First-principles data

| crystal | space group | functional | result |
|---|---|---|---|
| Y2Cu4GaAl3 | No. 115 | r2SCAN meta-GGA | mean Bader charge (Y) 1.70 e; mean Bader charge (Cu) -1.61 e; mean Bader charge (Ga) -0.33 e; mean Bader charge (Al) 1.12 e |
| TiSi2 | No. 62 | r2SCAN meta-GGA | resistivity times mean free path along worst axis 50.2 ×10⁻¹⁶ Ω m² |
| ScCu5Al7 | No. 44 | r2SCAN meta-GGA | permittivity at 633 nm (ε1) 0.15; permittivity at 633 nm (ε2) 33 |
| LiCaUN3 | No. 11 | r2SCAN shifted to the HSE06 gap with spin–orbit coupling | theoretical onset above band gap 0.04 eV; onset of direct absorption at 10 per μm 3.07 eV; direct absorption at 589 nm 0.00 per μm; efficiency of an ideal solar cell 0.5 μm thick by direct absorption 13.5 % |
| Li2MnTi2S6 | No. 12 | r2SCAN meta-GGA | volume 17.9 Å³ per atom |
| Tl2Sr(TeO3)2 | No. 12 | r2SCAN+rVV10 | volume 19.9 Å³ per atom |
| K2AsTe2 | Pnma | r2SCAN+rVV10 shifted to the HSE06 gap | refractive index at long wavelengths 2.40; electronic permittivity 5.76; refractive index at 589 nm 2.73; birefringence at long wavelengths 0.507; birefringence at 589 nm 0.692; onset of direct absorption at 1 per μm 1.78 eV |
| CeRu3B2 | No. 191 | r2SCAN meta-GGA | states at the Fermi level 0.65 per eV per atom |